First-principles data

rocksalt zirconium(IV) carbide (space group Fm-3m) | DFT (r2SCAN) | density 6.56 g/cm³ | energy above competing phases -65 meV/atom | cohesive energy 7.65 eV/atom | states at Fermi level 0.13 per eV per atom; vs experiment: density 6.46 g/cm³ (B1, directly measured density), cohesive energy 1530 kJ/mol (B1)
La6TcO12 (space group R-3) | DFT (r2SCAN) | density 6.15 g/cm³ | energy above competing phases 6 meV/atom | cohesive energy 6.64 eV/atom
barium hexafluorostannate (BaSnF6) (space group R-3) | r2SCAN+rVV10 | density 5.41 g/cm³ | energy above competing phases -121 meV/atom | cohesive energy 4.80 eV/atom
GeMoO4 (space group I4_1md) | DFT (r2SCAN) | density 6.19 g/cm³ | energy above competing phases 83 meV/atom | cohesive energy 5.36 eV/atom
CdZnMnTe3 (space group Imm2) | DFT (r2SCAN) | density 5.39 g/cm³ | energy above competing phases 9 meV/atom | cohesive energy 2.66 eV/atom
Na6CeO5 (space group I4mm) | DFT (r2SCAN) | density 3.51 g/cm³ | energy above competing phases 5 meV/atom | cohesive energy 4.06 eV/atom
Ca2NdFeO6 (space group Pc) | DFT (r2SCAN) | density 5.09 g/cm³ | energy above competing phases 1 meV/atom
YTh2B6C3 (space group P6/mmm) | DFT (r2SCAN) | density 7.60 g/cm³ | energy above competing phases -31 meV/atom | cohesive energy 6.96 eV/atom | states at Fermi level 0.23 per eV per atom
Ti2Co (space group Fd-3m) | DFT (r2SCAN) | density 5.86 g/cm³ | energy above competing phases 65 meV/atom | cohesive energy 4.91 eV/atom | states at Fermi level 0.93 per eV per atom
Cr4GeSe8 (space group F-43m) | DFT (r2SCAN) | density 5.25 g/cm³ | energy above competing phases 14 meV/atom | cohesive energy 3.63 eV/atom | states at Fermi level 0.06 per eV per atom
bismuth nickel manganese oxide (Bi2NiMnO6) (space group P2_1/c) | DFT (r2SCAN) | density 9.06 g/cm³ | energy above competing phases 27 meV/atom | cohesive energy 4.44 eV/atom
La3Zn2Ge2 (space group Immm) | DFT (r2SCAN) | density 6.44 g/cm³ | energy above competing phases 8 meV/atom | cohesive energy 3.98 eV/atom | states at Fermi level 0.43 per eV per atom